DFT results

formula  system  functional  remark  result
densified amorphous SiO2  reaction Si-O + NH3 → Si-NH2 + H-O of one molecule with one Si-O bond, at one 1.65 Å bond picked for a low transition state, with the attacked Si bonded to 4 O, and the leaving O to 2 Si at an angle of 123° to the bond  transition-state theory on r2SCAN+rVV10  not checked against measurements; the glass is a bond-switching model; no tunnelling or back reaction  common logarithm of the preexponential factor A in s⁻¹ (T = 900 °C, zero-point contribution included) 13.5
methylated silica glass (SiCOH) with three Si atoms per methyl group (simulation cell Si30C10O55H30)  reaction Si-O + H2S → Si-SH + H-O of one molecule with one Si-O bond, at one 1.63 Å bond selected for a low product energy, attacked Si coordinated by 3 O and 1 C, leaving O by 2 Si, Si–O–Si angle 151°  transition-state theory on r2SCAN+rVV10  not checked against measurements; the glass is a bond-switching model; no tunnelling or back reaction  common logarithm of the preexponential factor A in s⁻¹ (T = 900 °C, zero-point contribution included) 12.5
amorphous Si40O70 (SiOₓ, x = 1.75)  reaction Si-Si + HBr → Si-Br + H-Si of one molecule with one Si-Si bond, one typical bond, r = 2.38 Å, attacked Si with CN_O = 3 and CN_Si = 1, leaving Si with CN_O = 3 and CN_Si = 1, leaving-atom angles to the bond 107°/108°/118°  transition-state theory on r2SCAN+rVV10  not checked against measurements; the glass is a bond-switching model; other bonds change too; no tunnelling or back reaction  common logarithm of the preexponential factor A in s⁻¹ (T = 25 °C, zero-point contribution included) 12.9; base-10 logarithm of the unimolecular rate constant in s⁻¹ for reaction of the pre-reactive complex at 400 °C 2.3; log10 of the rate in s⁻¹, normalized per bond, at the equilibrium gas loading for 1 bar and 400 °C -6.3; common logarithm of the preexponential factor A in s⁻¹ (T = 400 °C, zero-point contribution included) 12.7; base-10 logarithm of the unimolecular rate constant in s⁻¹ for reaction of the pre-reactive complex at 900 °C 6.7; log10 of the rate in s⁻¹, normalized per bond, at the equilibrium gas loading for 1 bar and 900 °C -1.3
amorphous silicon nitride with excess silicon and 13 at.% incorporated H (SiN:H, simulated as Si52N56H16)  reaction Si-H + H2 → Si-H + H2 of one molecule with one Si-H bond, at one 1.49 Å bond picked for a low transition state, with the attacked Si bonded to 1 H, 2 N and 1 Si, and the leaving H to 1 Si  transition-state theory on r2SCAN+rVV10  not checked against measurements; the glass is a bond-switching model; other bonds change too; no tunnelling or back reaction  common logarithm of the preexponential factor A in s⁻¹ (T = 900 °C, zero-point contribution included) 9.9
GeSe2 with an amorphous structure  reaction Ge-Se + H2S → Ge-SH + H-Se of one molecule with one Ge-Se bond, one site picked for a low-lying product, d(Ge–Se) = 2.38 Å, ∠Ge–Se–Ge = 81°, attacked Ge bound to 4 Se, leaving Se to 2 Ge  transition-state theory on r2SCAN+rVV10  not checked against measurements; a learned potential made the glass; no tunnelling or back reaction  common logarithm of the preexponential factor A in s⁻¹ (T = 25 °C, zero-point contribution included) 12.1; base-10 logarithm of the unimolecular rate constant in s⁻¹ for reaction of the pre-reactive complex at 400 °C 2.2; log10 of the rate in s⁻¹, normalized per bond, at the equilibrium gas loading for 1 bar and 400 °C -1.6; common logarithm of the preexponential factor A in s⁻¹ (T = 400 °C, zero-point contribution included) 11.6; base-10 logarithm of the unimolecular rate constant in s⁻¹ for reaction of the pre-reactive complex at 900 °C 6.0; log10 of the rate in s⁻¹, normalized per bond, at the equilibrium gas loading for 1 bar and 900 °C 1.3
amorphous La2Si2O7  reaction La-O + NH3 → La-NH2 + H-O of one molecule with one La-O bond, at one 2.16 Å bond picked for a low transition state and for a low product, with the attacked La bonded to 6 O, and the leaving O to 3 La at angles of 127° and 138° to the bond  transition-state theory on r2SCAN+rVV10  not checked against measurements; a learned potential made the glass; rough, as the saddle's unstable mode wasn't resolved; the attacked bond doesn't fully break; no tunnelling or back reaction  common logarithm of the preexponential factor A in s⁻¹ (T = 25 °C, zero-point contribution included) 14.5; common logarithm of the preexponential factor A in s⁻¹ (T = 400 °C, zero-point contribution included) 13.6; common logarithm of the preexponential factor A in s⁻¹ (T = 900 °C, zero-point contribution included) 13.3
GeS2 with an amorphous structure  reaction Ge-S + HBr → Ge-Br + H-S of one molecule with one Ge-S bond, attack on Ge bonded to 4 S, cleaving one typical 2.21 Å bond to S that bridges 2 Ge at 98°  transition-state theory on r2SCAN+rVV10  not checked against measurements; a learned potential made the glass; leaves out any barrier to the bond's final parting; no tunnelling or back reaction  common logarithm of the preexponential factor A in s⁻¹ (T = 900 °C, zero-point contribution included) 12.8
fluorinated silicate glass (SiOF) containing 7 at.% F (Si36F8O68 cell)  reaction Si-O + HBr → Si-Br + H-O of one molecule with one Si-O bond, attack on Si bonded to 4 O, cleaving one typical 1.62 Å bond to O that bridges 2 Si at 150°  transition-state theory on r2SCAN+rVV10  not checked against measurements; the glass is a bond-switching model; rough, as the saddle's unstable mode wasn't resolved; no tunnelling or back reaction  common logarithm of the preexponential factor A in s⁻¹ (T = 25 °C, zero-point contribution included) 10.5; base-10 logarithm of the unimolecular rate constant in s⁻¹ for reaction of the pre-reactive complex at 400 °C -1.7; log10 of the rate in s⁻¹, normalized per bond, at the equilibrium gas loading for 1 bar and 400 °C -8.0; common logarithm of the preexponential factor A in s⁻¹ (T = 400 °C, zero-point contribution included) 11.2; base-10 logarithm of the unimolecular rate constant in s⁻¹ for reaction of the pre-reactive complex at 900 °C 4.0; log10 of the rate in s⁻¹, normalized per bond, at the equilibrium gas loading for 1 bar and 900 °C -2.4